DFT results

Formula; Space group; Method; Near-Fermi-level density of states (DOS, window half-width ≈ 0.4 eV) [states/eV per atom]; Spin polarisation of the electronic states near the Fermi level [%]; Largest atomic spin magnetic moment [μB]
V5Si3; P63/mcm; DFT (r2SCAN); 0.698; 8.56; 0.772